DFT results

According to N12, the (010) facet of Ca6IrAg5 [Cmmm] (7.6 Å film) has a work function of 2.8 eV.
According to DFT-r2SCAN, the (11-20) facet of CoNi3 [R-3m] (6.1 Å film) has a work function of 4.4 eV.
At the DFT-PBEsol level, the (11-20) facet of Sc4GaAlN2 [P-6m2] (8.0 Å film) shows a work function of 2.8 eV.
At the SOGGA level, the (11-20) surface of MgSc2Au4In [R-3m] (11.7 Å film) shows a work function of 4.0 eV.